DFT results

crystal; functional; remark; standard-state reduction potential referenced to SHE [V]
the aqueous half-reaction [VOCl(OH)(H2O)3]⁺ + e⁻ ⇌ [VOCl(OH)(H2O)2] + H2O; r2SCAN-D4/SMD//B3LYP-D4 with no outer waters and a literature proton hydration energy; "the same calculation in ωB97M-V/SMD missed its lab check; the method's mean absolute error on like measurements is 0.26 V"; 0.83